First-principles data

Q: What does LDA + Kubo-Greenwood on PBEsol geometries give for tantalum atoms randomly occupying rhodium lattice sites in rhodium (No. 225) (concentration of 12.0 per 100 host sites, no thermal vibrations, isotropic average)?
A: The residual resistivity ρ_0 is 34.1 uOhm cm and the ratio of residual resistivity ρ_0 to defect content is 2.8 μΩ cm per % of sites.

Q: What does LDA + Kubo-Greenwood on PBEsol geometries give for random substitution of molybdenum by vanadium in molybdenum (No. 229) (concentration of 25.0 per 100 host sites, no thermal vibrations, isotropic average)?
A: The residual resistivity ρ_0 is 5.1 uOhm cm and the ratio of residual resistivity ρ_0 to defect content is 0.20 μΩ cm per % of sites.